Computed values

Sc3Te2S2 (C2/m), (110) surface, 10.7 Å film
functional: HSE12s
DOS within ~0.2 eV of E<sub>F</sub>: 0.203 states/eV per atom

tetragonal AlFe<sub>2</sub>Mn (I4/mmm)
functional: PBEsol
unit-cell edge length a: 3.959 Å
cell parameter along the c axis: 5.589 Å

monoclinic diarsenic triselenide (C2/m), Ir-for-As substitution (3-fold site), 1 in 12
functional: SOGGA
remark: doubtful: it includes the strain energy of another functional's geometry
substitutional energy: 0.68 eV

tetragonal Zn<sub>4</sub>Ni<sub>5</sub>Cr (P4/mmm)
functional: PBEsol
DOS within ~0.2 eV of E<sub>F</sub>: 0.555 states/eV per atom
modulus of rigidity (Hill average): 80.16 GPa
E<sub>VRH</sub>: 210.4 GPa
c<sub>11</sub>: 312.0 GPa
c<sub>12</sub>: 88.68 GPa
c<sub>13</sub>: 162.4 GPa